First-principles data

Crystal, Symmetry, System, Method, Remark, Result
Al2AsBi, I-42d, "(110) surface, 10.6 Å film", DFT-HSE06, -, VBM depth below vacuum 5.2 eV
monoclinic Y2O3, -, "cadmium-for-yttrium substitution (site 1 of 3), on 1 of 18 sublattice sites", AM05, -, net μ_spin per cell 0.995 μB; maximum local spin moment 0.149 μB
Ga2AlSb3, Pmm2, "neutral Ga-on-Sb antisite (site 1 of 4), 24-atom cell", PBE0, doubtful, net μ_spin per cell 0.500 μB; maximum local spin moment 0.070 μB
Ta4NbW5, "Cmmm, #65", -, DFT-PBEsol, -, average volume per atom 16 A^3/atom
In3ScO6, "R-3, #148", -, revTPSS, doubtful: it includes the strain energy of another functional's geometry, formation enthalpy -2.0 eV per atom
Hf5Zr2C3N4, "Cm, #8", "oxygen-for-nitrogen substitution (site 3 of 4), on 1 of 12 sublattice sites", DFT-HSE06, -, substitution energy E_sub -1.4 eV
NiCu2Si, "I-4m2, #119", "neutral nickel vacancy defect, periodic cell with 32 atoms", r2SCAN-L, -, density of electronic states g(E) within roughly 0.4 eV on either side of the Fermi level 0.406 states/eV per atom
TaCo2Al5, "I4/mmm, #139", -, r2SCAN+rVV10, -, density of electronic states g(E) within roughly 0.2 eV on either side of the Fermi level 0.156 states/eV per atom
wakefieldite (YVO4), -, "iridium-for-yttrium substitution, on 1 of 6 sublattice sites", DFT-PBEsol, doubtful: a label or description may not fit the structure that was computed, mean dopant-site bond length (CN = 8) 2.240 Å
KHgC3N3S3, "P21/m, #11", "boron-for-carbon substitution (site 3 of 3), on 1 of 12 sublattice sites", DFT-HSE06, -, theoretical widest DOS gap near the Fermi level EF 1.638 eV; theoretical HOMO-LUMO gap 1.533 eV; net μ_spin per cell 1 μB; maximum local spin moment 0.367 μB
Tl2Pt2O7, "Fd-3m, #227", "indium-for-thallium substitution, on 1 of 8 sublattice sites", MACE-MPA-0 (machine-learned potential), -, substitution energy E_sub -2.1 eV
(110) Ta2Mo surface, "I4/mmm, #139", 4.5 Å thick, DFT-PBEsol, -, workfunction 4.6 eV
SrLa2Ag2Al7, "C2/m, #12", "neutral lanthanum vacancy defect, 36-site supercell, all Δμ = 0 relative to the elemental phases", r2SCAN+D3(BJ), doubtful: it includes the strain energy of another functional's geometry, formation energy 3.1 eV
Ca3Pd8Au, Cm, "neutral Pd vacancy (site 1 of 4), 36-atom cell", DFT-r2SCAN, -, average nearest-neighbor outward relaxation at the defect site -0.075 Å; largest displacement of a host atom 0.101 Å
CaAgAl6, "P4/mmm, #123", "lead-for-aluminum substitution (4-fold site), on 1 of 24 sublattice sites", r2SCAN+SOC, -, density of electronic states g(E) within roughly 0.4 eV on either side of the Fermi level 0.245 states/eV per atom
Zr5Se2S2, C2/m, -, MACE-MPA-0 (machine-learned potential), -, bulk modulus B 74 GPa
La3RhNi2Sn3, P-62m, -, DFT-r2SCAN, -, average volume per atom 23 A^3/atom
(010) Ca2ScBiO6 surface, "P21/c, #14", 8.6 Å thick, DFT-r2SCAN, -, EA 4.8 eV
LaPd3S4, "Pm-3n, #223", "neutral boron interstitial, 32-site supercell, all Δμ = 0 relative to the elemental phases", DFT-PBEsol, -, formation energy 2.0 eV
BS2, "P21/c, #14", "zinc-for-boron substitution (site 2 of 2), on 1 of 8 sublattice sites", r2SCAN+D3(BJ), -, net μ_spin per cell 1 μB; maximum local spin moment 0.259 μB
CuGeO3, "C2/m, #12", "two-dimensional crystal, 2-layer stack", PBEsol+DMFT, not the ground state, largest long-lived d-shell local moment in the paramagnetic state 0.871 μB; largest instantaneous d-shell moment m_inst 0.948 μB
PtSbSe, "P3m1, #156", -, r2SCAN+SOC, -, density of electronic states g(E) within roughly 0.2 eV on either side of the Fermi level 0.414 states/eV per atom; mean Fermi velocity ⟨vF⟩ 6.974 10⁵ m/s
AgCl, "R3m, #160", "selenium-for-chlorine substitution (site 2 of 4), on 1 of 16 sublattice sites", r2SCAN+rVV10, doubtful: it includes the strain energy of another functional's geometry, substitution energy E_sub 1.3 eV
(100) Ti5InBi2 surface, "I4/mcm, #140", 10.6 Å thick, r2SCAN+SOC, doubtful: it includes the strain energy of another functional's geometry, surface energy γ 1.3 J m⁻²
MgCN2, "Pnma, #62", -, r2SCAN+rVV10, -, average volume per atom 10 A^3/atom
(0001) Cu2Sn3 surface, "R-3c, #167", 7.9 Å thick, DFT-r2SCAN, -, average nearest-neighbor distance 2.559 Å; film thickness (nucleus to nucleus) 7.090 Å; shortest interatomic distance 2.344 Å
ZnMnSiO5, "P-1, #2", "neutral manganese antisite on the zinc site, periodic cell with 32 atoms", WC, not the ground state, net μ_spin per cell 17 μB; maximum local spin moment 4.467 μB
MgSc2Au4Al, "R-3m, #166", "tin-for-magnesium substitution, on 1 of 4 sublattice sites", DFT-HSE06, doubtful: it includes the strain energy of another functional's geometry, substitution energy E_sub 0.4 eV
YZr2Pd9, "P4/mmm, #123", "neutral palladium vacancy defect (site 2 of 4), periodic cell with 24 atoms", LDA (VWN), -, density of electronic states g(E) within roughly 0.4 eV on either side of the Fermi level 0.150 states/eV per atom
LiNiPO4, Cmcm, "Ge substituting for P, 1 in 6", LDA+U, "doubtful: the moment doesn't fit the electron count, so bands are partly filled on this k-mesh", net μ_spin per cell 12.5 μB; maximum local spin moment 1.755 μB
Mg2YAu, "F-43m, #216", "scandium-for-yttrium substitution, on 1 of 8 sublattice sites", DFT-HSE06, doubtful: it includes the strain energy of another functional's geometry, substitution energy E_sub 0.2 eV
(100) Rh3Ni surface, "I4/mmm, #139", 3.7 Å thick, optPBE-vdW, -, workfunction 5.3 eV